DFT results

With DFT-r2SCAN, we obtain for Sr2AuGa3Sn4 in P-4m2, #115 a ρλ figure of merit along the worst transport axis of 98.5 ×10⁻¹⁶ Ω m². With DFT-r2SCAN, we obtain for ErAl2Ge2 in P-3m1 a ρλ figure of merit along the worst transport axis of 94.2 ×10⁻¹⁶ Ω m². Calculations on VPt in P4/mmm with DFT-r2SCAN yield a ρλ figure of merit along the worst transport axis of 10.6 ×10⁻¹⁶ Ω m². Calculations on YScAu4Zn2 in R-3m, #166 with DFT-r2SCAN yield a ρλ figure of merit along the worst transport axis of 15.8 ×10⁻¹⁶ Ω m². Calculations on PrZn11 in I41/amd with DFT-r2SCAN yield a ρλ figure of merit along the worst transport axis of 25.3 ×10⁻¹⁶ Ω m². Calculations on Y2ScZn in P4mm, #99 with DFT-r2SCAN yield a ρλ figure of merit along the worst transport axis of 67.5 ×10⁻¹⁶ Ω m². Calculations on La2Sn3 in P4/mbm, #127 with DFT-r2SCAN yield a ρλ figure of merit along the worst transport axis of 29.3 ×10⁻¹⁶ Ω m². Calculations on La10Bi3Te3 in P-62m with r²SCAN+rVV10 yield a ρλ figure of merit along the worst transport axis of 40.8 ×10⁻¹⁶ Ω m². Calculations on La2RhPd in P2_1/m, #11 with DFT-r2SCAN yield a ρλ figure of merit along the worst transport axis of 19.0 ×10⁻¹⁶ Ω m². With r²SCAN+rVV10, we obtain for MnUSe4 in P2/m, #10 a ρλ figure of merit along the worst transport axis of 183 ×10⁻¹⁶ Ω m² and a current spin polarization of 100 %. With DFT-r2SCAN, we obtain for YAcCu2Ge2 in P-3m1, #164 a ρλ figure of merit along the worst transport axis of 62.2 ×10⁻¹⁶ Ω m². With DFT-r2SCAN, we obtain for Ni2Pd3Au in P4/mmm, #123 a ρλ figure of merit along the worst transport axis of 11.5 ×10⁻¹⁶ Ω m² and a current spin polarization of 46 %. With DFT-r2SCAN, we obtain for Y2AgGa3 in P6_3/mmc, #194 a ρλ figure of merit along the worst transport axis of 39.7 ×10⁻¹⁶ Ω m². With r²SCAN+rVV10, we obtain for Y4SnS2 in Cmcm, #63 a ρλ figure of merit along the worst transport axis of 38.1 ×10⁻¹⁶ Ω m². With DFT-r2SCAN, we obtain for Sr3Au2P4 in C2/m, #12 a ρλ figure of merit along the worst transport axis of 98.0 ×10⁻¹⁶ Ω m². Calculations on ScNbRu2 in Pmma, #51 with DFT-r2SCAN yield a ρλ figure of merit along the worst transport axis of 25.3 ×10⁻¹⁶ Ω m². With DFT-r2SCAN, we obtain for Zr8O2N3 in C2/m, #12 a ρλ figure of merit along the worst transport axis of 28.5 ×10⁻¹⁶ Ω m². With DFT-r2SCAN, we obtain for BiMo2S2 in P2_1/m, #11 a ρλ figure of merit along the worst transport axis of 85.6 ×10⁻¹⁶ Ω m². Calculations on CuCrRhSe4 in Imma, #74 with DFT-r2SCAN yield a ρλ figure of merit along the worst transport axis of 44.6 ×10⁻¹⁶ Ω m² and a current spin polarization of 9 %. With r²SCAN+rVV10, we obtain for La5IrS4 in I4/mmm, #139 a ρλ figure of merit along the worst transport axis of 32.5 ×10⁻¹⁶ Ω m². With DFT-r2SCAN, we obtain for Nb14RhZn in Cmmm, #65 a ρλ figure of merit along the worst transport axis of 14.0 ×10⁻¹⁶ Ω m². Calculations on YRhGe2 in Immm with DFT-r2SCAN yield a ρλ figure of merit along the worst transport axis of 69.8 ×10⁻¹⁶ Ω m². With r²SCAN+rVV10, we obtain for Ag2BiGeSe4 in Pmn2_1, #31 a ρλ figure of merit along the worst transport axis of 372 ×10⁻¹⁶ Ω m². Calculations on ZrRu4Ga3 in R-3m, #166 with DFT-r2SCAN yield a ρλ figure of merit along the worst transport axis of 13.6 ×10⁻¹⁶ Ω m². Calculations on Ba2CaAg2 in P4/mbm, #127 with DFT-r2SCAN yield a ρλ figure of merit along the worst transport axis of 33.8 ×10⁻¹⁶ Ω m². Calculations on Ta5As4 in I4/m with DFT-r2SCAN yield a ρλ figure of merit along the worst transport axis of 41.9 ×10⁻¹⁶ Ω m². Calculations on EuMgAg5 in I-4m2, #119 with DFT-r2SCAN yield a ρλ figure of merit along the worst transport axis of 16.6 ×10⁻¹⁶ Ω m² and a current spin polarization of -24 %. With DFT-r2SCAN, we obtain for ZnZr4S8 in R-3m, #166 a ρλ figure of merit along the worst transport axis of 42.7 ×10⁻¹⁶ Ω m². With DFT-r2SCAN, we obtain for CaZnSi2 in Cmcm, #63 a ρλ figure of merit along the worst transport axis of 78.4 ×10⁻¹⁶ Ω m². With DFT-r2SCAN, we obtain for Zr5Ti5Ge6 in Amm2, #38 a ρλ figure of merit along the worst transport axis of 32.9 ×10⁻¹⁶ Ω m². With DFT-r2SCAN, we obtain for CrRu3 in Imm2 a ρλ figure of merit along the worst transport axis of 15.5 ×10⁻¹⁶ Ω m². With DFT-r2SCAN, we obtain for Ta2AuZn in P4mm, #99 a ρλ figure of merit along the worst transport axis of 15.0 ×10⁻¹⁶ Ω m².